DFT results

YSc3Al8 (R3m, no. 160); r²SCAN; reflectance at a wavelength of 450 nm: 55 %; reflectance at a wavelength of 550 nm: 64 %; reflectance at a wavelength of 633 nm: 64 %; reflectance at a wavelength of 650 nm: 62 %
Rb3Ce3GeS8 (R-3m); r²SCAN+rVV10; Rb-site Vzz: -5.63 ×10²¹ V/m²; ηQ(Rb): 0.46; magnitude of the Rb quadrupole coupling constant: 18.2 MHz; highest ν_NQR(Rb): 9.40 MHz; Ge-site Vzz: -1.31 ×10²¹ V/m²; ηQ(Ge): 0.00
Zr5NiPb3 (P63/mcm); r²SCAN; optical dielectric constant (real part, 633 nm): 7.3; imaginary part of the dielectric function at 633 nm: 17
CdSb (Pbca); r²SCAN+rVV10; stiffness coefficient c44: 14.2 GPa; stiffness coefficient c55: 29.6 GPa; stiffness coefficient c66: 23.9 GPa
TbPtSn (Pnma); r²SCAN; optical dielectric constant (real part, 633 nm): 0.57; imaginary part of the dielectric function at 633 nm: 14
Ga(NO2)(NO3)4 (I-4, no. 82); r²SCAN+rVV10 shifted to the HSE06 gap; absorption threshold for vertical transitions at α = 1 μm⁻¹: 3.86 eV; calculated excess of the optical onset over the energy gap: 0.02 eV; absorption threshold for vertical transitions at α = 10 μm⁻¹: 6.29 eV; optical absorption coefficient for vertical transitions at a wavelength of 589 nm: 0.00 per μm; ideal solar conversion efficiency of a 0.5 micron thick PV cell without phonon-assisted absorption: 0.1 %
TlNiS (P21/c); HSE; calculated smallest direct gap: 0.62 eV; calculated Eg^SOC: 0.29 eV; calculated direct band gap with SOC: 0.56 eV
Ti5Rh (Cmmm, no. 65); r²SCAN; Rh-site Vzz: 7.75 ×10²¹ V/m²; ηQ(Rh): 0.17
TiNiPd6 (P4/mmm); r²SCAN; electronic DOS at the Fermi energy: 0.68 per eV per atom
MgRh6Si4 (P-6m2, no. 187); r²SCAN; shear modulus of elasticity: 84.0 GPa; modulus of elasticity: 223 GPa; Poisson's ratio σ: 0.33; mass per unit volume: 8.12 g/cc; bulk modulus (K): 214 GPa; universal anisotropy index A^U: 0.30
BaRuRhGe2 (I-4m2, no. 119); r²SCAN; wavelength of the reflectance dip: 460 nm; minimum reflectance of the dip: 40 %
YCoB5O10 (P21/c); r²SCAN+U; Y-site Vzz: -12.3 ×10²¹ V/m²; ηQ(Y): 0.49; Co-site Vzz: 7.19 ×10²¹ V/m²; ηQ(Co): 0.72; magnitude of the Co quadrupole coupling constant: 73.0 MHz; highest ν_NQR(Co): 14.8 MHz